{"compound": "AcMgI5", "space_group": "P2/m, No. 10", "method": "r2SCAN+rVV10", "E_form [eV/atom]": -1.5}
{"compound": "NaHf2ZrN4", "space_group": "R3m, No. 160", "method": "r2SCAN+rVV10", "E_form [eV/atom]": -1.7}
{"compound": "ZrGaSi2", "space_group": "Cmcm", "system": "no spin", "method": "DFT (r2SCAN)", "E_form [eV/atom]": -0.4}
{"compound": "PaC (protactinium monocarbide)", "space_group": "Pmm2, No. 25", "method": "r2SCAN+rVV10", "E_form [eV/atom]": -0.3}
{"compound": "Cs4LiSiO4", "space_group": "I-4, No. 82", "method": "DFT (PBE)", "E_form [eV/atom]": -1.8}
{"compound": "NaVN2", "space_group": "P4/nmm, No. 129", "method": "DFT (r2SCAN)", "E_form [eV/atom]": -0.9}
{"compound": "Ca5YPt2", "space_group": "P-1, No. 2", "method": "DFT (r2SCAN)", "E_form [eV/atom]": -0.7}
{"compound": "AgBa2O2I", "space_group": "R-3m, No. 166", "method": "r2SCAN+rVV10", "E_form [eV/atom]": -2.1}